Simulation summary

| Formula | System | Theory | Ionization potential [eV] |
|---|---|---|---|
| InGa5Te6 | ultrathin sheet, ε_biax = -2.4% in plane | r2SCAN | 5.08 |